Calculated properties

crystal & symmetry & case & functional & remark & result \\
\hline
2H-gallium(II) sulfide & - & nanosheet, 2 layers thick & LDA & doubtful & mh* (harmonic average over directions) 4.084 mₑ \\
Al3GaP4 & P-43m & - & revPBE & doubtful: it includes the strain energy of another functional's geometry & energy of mixing ΔE_mix (reference states: AlP and GaP, both in space group F-43m) 2.101 meV per atom \\